Computed values

At the r2SCAN meta-GGA level, strontium monohydride in P-3m1 shows a magnetization M of 0.00 Bohr magnetons per atom. At the r2SCAN+rVV10 level, LaSbS in P4/nmm shows a magnetization M of 0.00 Bohr magnetons per atom. At the r2SCAN+rVV10 level, ordered K0.5Na0.5Pb in R-3m shows a magnetization M of 0.00 Bohr magnetons per atom. According to r2SCAN+rVV10, Ra2PbF6 in I4/mmm has a magnetization M of 0.00 Bohr magnetons per atom. At the r2SCAN+rVV10 level, CdInCl3 in R3m shows a magnetization M of 0.00 Bohr magnetons per atom. According to r2SCAN+rVV10, SnNbO3F in Pna21 has a magnetization M of 0.00 Bohr magnetons per atom. At the r2SCAN+rVV10 level, ZnC2PH6Cl in Cmc21 shows a magnetization M of 0.00 Bohr magnetons per atom. At the r2SCAN+U level, double perovskite Sr2CoNbO6 in Fm-3m shows a magnetization M of 0.00 Bohr magnetons per atom. According to rev-vdW-DF2, calcium magnesium silicide in P4/nmm has a magnetization M of 0.00 Bohr magnetons per atom. According to r2SCAN meta-GGA, ScRh3HgIn in P3m1 has a magnetization M of 0.00 Bohr magnetons per atom. At the r2SCAN meta-GGA level, CaHf4N5 in R-3m shows a magnetization M of 0.00 Bohr magnetons per atom. At the r2SCAN meta-GGA level, K2Li2ZrTe4 in C2/m shows a magnetization M of 0.00 Bohr magnetons per atom. At the r2SCAN meta-GGA level, Lu2ZrF10 in P21 shows a magnetization M of 0.00 Bohr magnetons per atom. At the r2SCAN+rVV10 level, lithium hafnium chloride in P-31m shows a magnetization M of 0.00 Bohr magnetons per atom. At the r2SCAN+rVV10 level, LiSr2ReN4 in P21/m shows a magnetization M of 0.00 Bohr magnetons per atom. According to vdW-DF-cx, TaSeS in P3m1 has a magnetization M of 0.00 Bohr magnetons per atom.